First-principles data

L12 Rh₃Ti, antimony-for-rhodium substitution (Sb_Rh), 1/24 substitution / PET-MAD-S 1.6 (machine-learned potential) / ΔE_sub: -0.4 eV
FeGaIn (Cmcm) / DFT (r2SCAN) / net spin moment: 0.7 μB/atom
CoLaSb₂ (P4/nmm), (1 0 0) facet, 4.3 Å thick film / DFT (PBEsol) / E_surf: 0.8 J m⁻²
Cu₈Ge₃Si (I4mm) / PET-OMAD-S (machine-learned potential) / enthalpy of formation: 0.0 eV per atom
Mg₆SSe₅ (C2/m) / DFT (PBEsol) / direction-averaged optical dielectric constant: 6.438 / direction-averaged n(0): 2.537
A15 AlMo₃, titanium-for-molybdenum substitution (Ti_Mo), 1/24 substitution / DFT (PBEsol) / N(E) within ~0.4 eV of E_F: 0.429 states/eV per atom
As₃CaSrZn₂ (P1̄) / hybrid DFT (HSE06) / calculated largest energy gap near the Fermi level: 0.845 eV / calculated E_LUMO − E_HOMO: 0.845 eV
B₄Ca₂Ir₅ (Fmmm), nickel-for-iridium substitution (Ni_Ir) (site 3 of 3), 1/15 substitution / AM05 / N(E) within ~0.4 eV of E_F: 0.296 states/eV per atom
Ga₂Pd₂YZn (P3̄m1), (112̄0) facet, 8.5 Å thick film / DFT (r2SCAN) / E_surf: 1.3 J m⁻²
BaIr4Ge6 (I-42m), neutral Ir vacancy, 33-atom cell, from the pure elements / MS1 (remark: doubtful: it includes the strain energy of another functional's geometry) / formation enthalpy: 2.2 eV
AuCu₂Y₄Zn (R3̄m), (101̄0) facet, 7.1 Å thick film / MS-PBEl / N(E) within ~0.2 eV of E_F: 0.874 states/eV per atom
L12 FeNi₃ (Pm3̄m), (3 1 1) facet, 4.2 Å thick film / PBEsol+SOC / calculated band gap: 0.0 eV
CoO₆RaTe (P312), neutral oxygen self-interstitial (Oᵢ), supercell of 27 atoms / DFT (PBEsol) / N(E) within ~0.4 eV of E_F: 0.441 states/eV per atom / near-E_F spin polarization: -84.78 % / net spin magnetic moment per cell: 5.001 μB / largest single-site spin moment (m_max): 1.009 μB
Ga₂MgRuSc₄ (R3̄m), neutral gallium-on-ruthenium antisite defect (Ga_Ru), 32-atom supercell, elemental reference states / MS0 (remark: doubtful: it includes the strain energy of another functional's geometry) / formation enthalpy: -0.3 eV
OsP₄Ru (P2/m), (1 1 0) facet, 5.0 Å thick film / BLYP (remark: doubtful: it includes the strain energy of another functional's geometry) / E_surf: 0.6 J m⁻²
AlPtSr₂ (R3m), (112̄0) facet, 6.5 Å thick film / hybrid DFT (HSE06) (remark: doubtful: it includes the strain energy of another functional's geometry) / E_surf: 0.7 J m⁻²
Sc3Rh (Pnma), (110) surface, 7.8 Å film / DFT (PBEsol) / E_surf: 1.5 J m⁻²
Br₆InRh (C2), freestanding sheet, 1 monolayer / r2SCAN+rVV10 / ionisation energy: 6.9 eV
BNiRh₂Sc (P4/mmm), neutral boron-site vacancy (V_B), supercell of 30 atoms / hybrid DFT (HSE06) / N(E) within ~0.4 eV of E_F: 0.486 states/eV per atom
Y5Sc3P8 (R-3m) / optPBE-vdW / volume: 21 Å^3/atom
Zr3Zn4In2 (C2/m), (110) surface, 7.9 Å film / DFT (r2SCAN) / E_surf: 1.7 J m⁻²
La3Al3Ga (Imm2) / DFT (r2SCAN) / bulk modulus: 51 GPa
AlCo₂Mn (Fm3̄m), antimony-for-manganese substitution (Sb_Mn), 1/8 substitution / PET-OMat-S (machine-learned potential) / ΔE_sub: 0.8 eV
Cr₄V₃ (R3̄), tantalum-for-vanadium substitution (Ta_V), 1/12 substitution / N12 / N(E) within ~0.4 eV of E_F: 0.915 states/eV per atom
Al₂CoIr₂MnTi₂ (P4̄m2), rhenium-for-manganese substitution (Re_Mn), 1/4 substitution / DFT (r2SCAN) (remark: doubtful) / unit-cell parameter a: 4.253 Å / lattice constant c: 5.996 Å / average nearest-neighbor distance at the 8-coordinate dopant site: 2.618 Å / ΔV_atom/V_atom: 0.888 %
CuPtSrZn (R3m), neutral strontium self-interstitial (Srᵢ), 32-atom supercell, elemental reference states / hybrid DFT (HSE06) (remark: doubtful: it includes the strain energy of another functional's geometry) / formation enthalpy: 2.2 eV
Cu₂GeHgSSe₃ (Cm), (0 1 0) facet, 16.1 Å thick film / DFT (PBEsol) / ionisation energy: 5.2 eV
Pd₂Sb₂Sr (P4/nmm), (1 0 0) facet, 13.9 Å thick film / MS-B86bl / WF: 3.9 eV
Mo₂RhTa₃ (Cmmm), (0 1 0) facet, 20.1 Å thick film / hybrid DFT (HSE06) (remark: doubtful: it includes the strain energy of another functional's geometry) / E_surf: 3.6 J m⁻²
Fe₂Mn₂Ni₃ (I4mm) / MACE-MPA-0 (machine-learned potential) / Voigt–Reuss–Hill shear modulus: 89.76 GPa / Young's modulus (Voigt–Reuss–Hill average): 219.2 GPa / single-crystal elastic constant C11: 263.1 GPa / single-crystal elastic constant C12: 25.70 GPa / single-crystal elastic constant C13: 92.17 GPa / single-crystal elastic constant C33: 237.5 GPa
high-pressure delta-O₅V₂, ruthenium-for-vanadium substitution (Ru_V), 1/8 substitution / DFT (r2SCAN) (remark: doubtful: two programs disagree under PBEsol) / largest single-site spin moment (m_max): 1.403 μB
Sn2S3Se (Cm), sheet, 1 layer / rev-vdW-DF2 / orientationally averaged effective hole mass (harmonic average): 0.466 m_e